Calculated properties

Task: estimate the HSEsol result for monoclinic Hf2Zr3TiFeSe2 [Cm, monoclinic].
Answer: computed energy gap 0.0 eV

Q: What does r²SCAN give for the V_Nb (q = 0) defect in cubic Nb6RuAu [Pm-3, cubic] (vs. pure elements, 32 atoms/cell)?
A: The formation energy is 3.0 eV.

Task: estimate the LDA result for a 2D sheet of monoclinic NbMoS3Se [Cm, monoclinic] (number of layers: 2).
Answer: WF 6.1 eV

Q: What does HSE06 give for rhombohedral In2Al2BAs5 (11-20) [R3m, rhombohedral] (6.0 Å thick film)?
A: The computed energy gap is 0.7 eV.

Task: estimate the PBEsol result for tetragonal Ti2MoCu (110) [P4/mmm, tetragonal] (8.9 Å thick film).
Answer: computed energy gap 0.0 eV

Q: What does HLE17 give for the Ag_In defect in tetragonal Ir3InAl2 [P4/mmm, tetragonal] (site fraction 1/4)?
A: The density of states within about 0.4 eV of the Fermi energy is 0.283 states/eV per atom.

Task: estimate the PET-OMat-S (machine-learned potential) result for Ru2Co3Ni5Ag6 [P1].
Answer: shear sound speed (polycrystalline) 2.232 km s⁻¹ and Debye temperature from elastic wave velocities 310.9 K

Task: estimate the vdW-DF-cx result for a (110) film of FePd2Zn (about 8 Å thick).
Answer: WF 4.4 eV